Calculated properties

1. half-Heusler HfPtPb (space group F-43m): HSE06 computed smallest direct gap 1.506 eV
2. Co3FeSc6Mg2 (space group I4mm, #107): PBEsol+SOC density of states within about 0.4 eV of the Fermi level 0.733 states/eV per atom, largest spin moment on one atom 0.009 μB
3. NbAlCa2O6 (space group Fm-3m, #225): HSE06 computed band gap 4.60 eV
4. Sc2KF7 (space group Cmmm, #65): r2SCAN volume 14.0 Å³ per atom
5. Ni2PtPdGeSi (space group P4mm, #99), -0.8% [110] uniaxial strain: MACE-MPA-0 (machine-learned potential) (remark: without LO-TO splitting) highest zone-center phonon frequency 392 cm⁻¹
6. CuY3Mg3Si2 (space group P-62m, #189): r2SCAN volume 21.2 Å³ per atom
7. Cu5In (space group P-62m): MACE-MPA-0 (machine-learned potential) formation energy 0.01 eV per atom
8. MoHfSe2Te2 (space group P3m1, #156): LDA formation energy -0.62 eV per atom